Computed values

Compound	Method	Remark	Result
the reaction TaF5* + SiH3* → TaF4* + SiH3F* on Si-terminated TaSi2(10-12)	rev-vdW-DF2	the saddle is only one stage's, and another may be higher; DFT didn't follow the whole path	Ta-F distance in the transition state (breaking bond) 3.36 Å; F-Si distance in the transition state (forming bond) 1.63 Å; magnitude of the transition state's imaginary frequency (rigid slab) 45 cm-1; net Bader charge on the adsorbate in the transition state -0.67 e; zero-point correction to the forward barrier 0.00 eV
reaction TaF₅* + Al* → TaF₄* + AlF* on Al-terminated Al₃Ta(110)	rev-vdW-DF2	-	Ta-F distance in the transition state (breaking bond) 2.79 Å; F-Al distance in the transition state (forming bond) 2.54 Å; magnitude of the transition state's imaginary frequency (rigid slab) 125 cm-1; net Bader charge on the adsorbate in the transition state -1.81 e; zero-point correction to the forward barrier -0.02 eV